Computed values

individual Ag atom on the (211) surface of W by r2SCAN+rVV10 (remark: this method missed its lab check on barriers; the program warned about an electronic state; the slab's magnetism may be an artefact) -> activation energy for surface diffusion by hopping, second-lowest-barrier direction 0.696 eV